a single C atom adsorbed on Mo(211) was studied in RPBE (remark: the same calculation in r2SCAN+rVV10 missed its lab check on barriers), where its hopping diffusion barrier in the easiest direction equals 0.889 eV and its hopping diffusion barrier in the second easiest direction equals 0.950 eV.
Within GGA-PBEsol, a single Co adatom on the Cu_0.75Pb_0.25 top layer of Cu(111) (remark: not checked against measurements; the added element's arrangement is assumed) is found to have a hopping diffusion barrier in the easiest direction of 0.627 eV and a barrier for exchange with a surface atom of 1.091 eV.
W adatom on Ag(2 ML)/W(110), pseudomorphic was studied in RPBE (remark: not checked against measurements; a lower site may have been missed; the adatom is metastable, as it's lower once it enters or rearranges the surface; the added element's arrangement is assumed), where its hopping diffusion barrier in the easiest direction equals 0.218 eV and its barrier for exchange with a surface atom equals 0.384 eV.